According to RPBE, interstitial B at the Σ5(210)[001] STGB in CsCl-type NiAl (solute coverage 1.36 atoms/nm²) (remark: not checked against measurements) has a ΔE_seg, most stable site, referenced to the like site in bulk NiAl (negative for binding) of -2.82 eV.